First-principles data

Q: What does r2SCAN give for the (1 1 0) VNi surface (space group P4/mmm, no. 123) (thickness t = 7.0 Å)?
A: The average distance from each atom to its closest neighbor is 2.448 Å, the film thickness (nucleus to nucleus) is 5.265 Å and the shortest interatomic contact is 2.423 Å.